2H-MoS2 [P63/mmc], fluorine dopant on a sulfur site paired with a carbon dopant on a sulfur site, 2H phase, at the experimental lattice parameters, q = -1
functional: r²SCAN
remark: such values missed their lab check, which had only other elements
Mo 3d ΔBE (initial state, defective minus perfect crystal, 2-atom average at 1.7 Å from the defect center): -0.37 eV
Mo 3d binding energy shift relative to defect-free bulk in the initial-state approximation (single atom 2.1 Å from the defect centre): -0.75 eV
S 2p ΔBE (initial state, defective minus perfect crystal, 2-atom average at 3.3 Å from the defect center): -0.44 eV
S 2p ΔBE (initial state, defective minus perfect crystal, 2-atom average at 3.4 Å from the defect center): -0.45 eV
average initial-state S 2p core-level shift (CLS, binding-energy scale) from pristine bulk for 2 atoms in the shell 3.5 Å from the defect center, lower in value of the shell's 2 environments: -0.48 eV
average initial-state S 2p core-level shift (CLS, binding-energy scale) from pristine bulk for 2 atoms in the shell 3.5 Å from the defect center, higher in value of the shell's 2 environments: -0.34 eV